Simulation summary

LaYSbAs (R3m) | r²SCAN+rVV10 | NN Y–As separation 2.98 angstrom | NN La–As separation 3.07 angstrom | NN Y–Sb separation 3.09 angstrom
V2Br3Cl (C2/m) | r²SCAN+U+rVV10 | net magnetization 0.0 μB per atom
Si₃PH₉ (P2₁/c) | r²SCAN+rVV10 | stiffness coefficient c11 13.6 GPa | stiffness coefficient c12 3.2 GPa | stiffness coefficient c13 3.6 GPa | stiffness coefficient c22 12.0 GPa | stiffness coefficient c23 6.1 GPa | stiffness coefficient c33 10.2 GPa
CuSn3As4 (Pmn21) | r²SCAN+rVV10 | plasma energy ħω_p 3.26 eV | root-mean-square Fermi velocity 6.20 ×10⁵ m/s | interconnect figure of merit ρλ 30.8 ×10⁻¹⁶ Ω m² | minimum unscreened plasma frequency 1.64 eV | max. plasma freq. 5.14 eV | resistivity × MFP along the best axis 13.1 ×10⁻¹⁶ Ω m²